Q: What does DFT (PBEsol) give for Nb2CrFe [P4/mmm]?
A: The calculated density is 8.701 g/cm³, the mean nearest-neighbor separation is 2.629 Å, the unit cell dimension a is 3.044 Å, the length of lattice vector c is 6.049 Å and the average distance from the Nb site to its 8 nearest neighbors is 2.630 Å.

In experiments on SiTe2 (phase not stated), the density is 4.39 g/cm³.
Task: estimate the DFT (PBEsol) result for SiTe2 [I-42d].
Answer: calculated density 4.845 g/cm³, mean nearest-neighbor separation 2.526 Å, unit cell dimension a 6.283 Å, length of lattice vector c 9.839 Å and average distance from the Te site to its 2 nearest neighbors 2.526 Å